Formula; Symmetry; Theory; Energy of mixing from Cd2SeTe and Zn2SeTe in the P3m1 structure [meV/atom]
monoclinic ordered Zn₀.₅Cd₀.₅Se₀.₅Te₀.₅; No. 8; DFT-r2SCAN; 17.55